Calculated properties

Compound & Symmetry & Functional & Electronic permittivity, as AMSET was given it \\
\hline
TlCu3S2 & P21/c & perturbation theory (r²SCAN) & 11.4 \\
Au2SbAsTe2 & P21 & perturbation theory (r²SCAN) & 20.2 \\